crystal & system & functional & remark & result \\
\hline
Mg diffusion along the Σ13 (320)[001] symmetric tilt grain boundary in fcc Cu & - & RPBE & the same calculation in r2SCAN missed its lab check & migration barrier of the pair of substitutional Mg and a vacancy on Cu sites (along [001]) 1.08 eV; migration barrier of the pair of substitutional Mg and a vacancy on Cu sites (along [2-30]) 1.38 eV; migration barrier of the Mg interstitial or interstitialcy (along [001]) 1.18 eV; migration barrier of the Mg interstitial or interstitialcy (along [2-30]) 1.75 eV \\
Mg diffusion along the coincidence interface of Cu(111) with N-terminated TiN(111) & matched at 4:3 surface cells, rotated by 30°, TiN strained by -2.4% and -2.4% & PBEsol & the same calculation in r2SCAN missed its lab check; an idealized interface & migration barrier of the pair of substitutional Mg and a vacancy on Cu sites (along [-101]) 0.80 eV; migration barrier of the pair of substitutional Mg and a vacancy on Cu sites (along [1-21]) 0.80 eV \\